Al3Ga5P8 (space group Pm), Si_P center (site 1 of 8), 1/16 substitution by r2SCAN+rVV10 (remark: doubtful: the moment doesn't fit the electron count, so bands are partly filled on this k-mesh) => total spin moment per cell 0.533 μB, largest local magnetic moment (spin contribution) 0.115 μB
Al2Se2Te (space group I41md) by PET-OMAD-S+D3(BJ) (machine-learned potential) => formation energy from the elements -0.60 eV atom⁻¹